{"formula": "Ca2Bi2O7", "sg": "P-1, #2", "xc": "PBEsol+U", "calculated Eg [eV]": 0.8}